{"formula": "gas-phase dissociative ionization e⁻ + Ru(OMe) → Ru⁺ + OCH3 + 2 e⁻", "xc": "r2SCAN-D4//ωB97X-D3(BJ)", "remark": "not checked against measurements; an atom's spin-orbit lowering may be too small", "thermochemical threshold at 0 K [eV]": 10.32}
{"formula": "the gas-phase ion-pair formation e⁻ + MoOBr2 → MoBr2⁺ + O⁻ + e⁻", "xc": "ωB97M-V//ωB97X-D3(BJ)", "remark": "not checked against measurements", "thermochemical threshold at 0 K [eV]": 13.57}
{"formula": "Hf(NH2)3⁺ + NH2 + 2e⁻ channel in electron ionization of gas-phase Hf(NH2)4", "xc": "B2GP-PLYP-D3(BJ)//ωB97X-D3(BJ)", "remark": "not checked against measurements", "thermochemical threshold at 0 K [eV]": 10.37}
{"formula": "gas-phase ion-pair formation e⁻ + TiCpF3 → TiCpF2⁺ + F⁻ + e⁻", "xc": "PBE0-D3(BJ)//ωB97X-D3(BJ)", "remark": "not checked against measurements", "thermochemical threshold at 0 K [eV]": 9.68}
{"formula": "gas-phase ion-pair formation e⁻ + GeMeF2 → GeF2⁻ + CH3⁺ + e⁻", "xc": "PBE0-D3(BJ)//ωB97X-D3(BJ)", "remark": "not checked against measurements", "thermochemical threshold at 0 K [eV]": 10.25}
{"formula": "reaction SiHFI2(g) + e⁻ → SiFI2⁺(g) + H⁻(g) + e⁻", "xc": "CCSD(T)//ωB97X-D3(BJ)", "remark": "not checked against measurements", "thermochemical threshold at 0 K [eV]": 10.54}
{"formula": "gas-phase dissociative electron attachment e⁻ + SH(OMe) → SH⁻ + OCH3", "xc": "B2GP-PLYP-D3(BJ)//ωB97X-D3(BJ)", "remark": "not checked against measurements", "thermochemical threshold at 0 K [eV]": 0.28}
{"formula": "the gas-phase dissociative electron attachment e⁻ + GaH3 → GaH2⁻ + H", "xc": "CCSD(T)//ωB97X-D3(BJ)", "remark": "not checked against measurements", "thermochemical threshold at 0 K [eV]": 2.25}
{"formula": "gas-phase ion-pair formation e⁻ + Zr(NMe2)2(OH)2 → Zr(NMe2)(OH)2⁺ + NMe2⁻ + e⁻", "xc": "PBE0-D3(BJ)//ωB97X-D3(BJ)", "remark": "not checked against measurements", "thermochemical threshold at 0 K [eV]": 8.99}
{"formula": "electron-impact dissociative attachment of SiHBr2I gas forming SiHBr2 and I⁻", "xc": "B2GP-PLYP-D3(BJ)//ωB97X-D3(BJ)", "remark": "not checked against measurements", "thermochemical threshold at 0 K [eV]": 0.13}
{"formula": "reaction SiH(SH)(g) + e⁻ → SiH(g) + SH⁻(g)", "xc": "r2SCAN-D4//ωB97X-D3(BJ)", "remark": "not checked against measurements", "thermochemical threshold at 0 K [eV]": 1.60}
{"formula": "SiCl(C2H4)⁻ + Cl dissociation channel of electron attachment to an isolated SiCl2(C2H4) molecule", "xc": "CCSD(T)//ωB97X-D3(BJ)", "remark": "not checked against measurements", "thermochemical threshold at 0 K [eV]": 2.25}